DFT results

* Ni2MnO4 (Fd-3m, No. 227): DFT-PBEsol (remark: not the ground state; doubtful) D(E) averaged from about 0.4 eV below to about 0.4 eV above E_F 0.945 states/eV per atom, degree of spin polarisation around E_F 4.44 %, maximum spin magnetic moment on a single atom 3.007 μ_B
* Ge5Sn (P-62m): hybrid DFT (HSE06) calculated energy band gap 0.00 eV
* MoW4 (C2/m): MS2 D(E) averaged from about 0.2 eV below to about 0.2 eV above E_F 0.468 states/eV per atom
* cubic strontium stannate (Pm-3m, No. 221), -1% uniaxial strain parallel to [111]: rigid-ion Morse (force field) E_strained − E_unstrained 0.945 meV atom⁻¹, uniaxial stress (tension positive) -2.252 GPa